{"compound": "SrCo₂Ge₂", "space_group": "I4/mmm", "system": "(101) slab, film thickness 7.5 Å", "method": "GGA-PBEsol", "mean NN distance [Å]": 2.372, "separation of the film's two opposite outermost atomic planes [Å]": 6.161, "shortest nearest-neighbor distance [Å]": 2.191}
{"compound": "TiMo", "system": "film, in (010) orientation,, ≈9-Å-thick layer, film plane {110} in the underlying cubic frame, outermost Ti exchanged for Cu", "method": "GGA-PBEsol", "mean NN distance [Å]": 2.544, "z_max − z_min of the atomic positions [Å]": 6.544, "distance from a substituted site to the nearest host atom in the film [Å]": 2.598}
{"compound": "WMoTe₄", "space_group": "Cm", "system": "two-dimensional crystal, 2 ML", "method": "rev-vdW-DF2", "mean NN distance [Å]": 2.731, "z_max − z_min of the atomic positions [Å]": 10.71, "mean interlayer spacing ⟨d⟩ [Å]": 7.077}
{"compound": "GaAlNAs", "space_group": "P3m1", "system": "(112̄0) slab, film thickness 3.6 Å", "method": "GGA-PBEsol", "mean NN distance [Å]": 1.960, "separation of the film's two opposite outermost atomic planes [Å]": 2.912, "shortest nearest-neighbor distance [Å]": 1.800}
{"compound": "Hg5SeTe4", "space_group": "Cm", "system": "(010) surface, 6.8 Å film", "method": "GGA-PBEsol", "mean NN distance [Å]": 2.719, "separation of the film's two opposite outermost atomic planes [Å]": 5.025, "shortest nearest-neighbor distance [Å]": 2.597}
{"compound": "ThPt₂Si₂", "space_group": "P4/nmm", "system": "(100) slab, film thickness 6.4 Å", "method": "r²SCAN", "mean NN distance [Å]": 2.554, "separation of the film's two opposite outermost atomic planes [Å]": 4.546, "shortest nearest-neighbor distance [Å]": 2.357}
{"compound": "NbNO", "space_group": "I4₁md", "system": "(110) slab, film thickness 5.6 Å", "method": "GGA-PBE", "mean NN distance [Å]": 1.878, "separation of the film's two opposite outermost atomic planes [Å]": 4.792, "shortest nearest-neighbor distance [Å]": 1.838}
{"compound": "Sb4SeTe5", "space_group": "C2/m", "system": "(010) surface, 8.5 Å film", "method": "GGA-PBE", "mean NN distance [Å]": 2.777, "separation of the film's two opposite outermost atomic planes [Å]": 8.982, "shortest nearest-neighbor distance [Å]": 2.689}
{"compound": "LiAg2", "space_group": "P-3m1", "system": "(0001) surface, 20.6 Å film", "method": "GGA-PBE", "mean NN distance [Å]": 2.762, "separation of the film's two opposite outermost atomic planes [Å]": 18.04, "shortest nearest-neighbor distance [Å]": 2.743}
{"compound": "Sc₂CO", "space_group": "R3̄m", "system": "(101̄0) slab, film thickness 3.7 Å", "method": "r²SCAN", "mean NN distance [Å]": 2.093, "separation of the film's two opposite outermost atomic planes [Å]": 4.352, "shortest nearest-neighbor distance [Å]": 2.013}
{"compound": "InGa4P3As2", "space_group": "R3m", "system": "(11-20) surface, 7.9 Å film", "method": "GGA-PBEsol", "mean NN distance [Å]": 2.373, "separation of the film's two opposite outermost atomic planes [Å]": 6.830, "shortest nearest-neighbor distance [Å]": 2.318}
{"compound": "Ag2CuAl", "space_group": "Cm", "system": "(010) surface, 7.4 Å film", "method": "r²SCAN", "mean NN distance [Å]": 2.556, "separation of the film's two opposite outermost atomic planes [Å]": 5.882, "shortest nearest-neighbor distance [Å]": 2.425}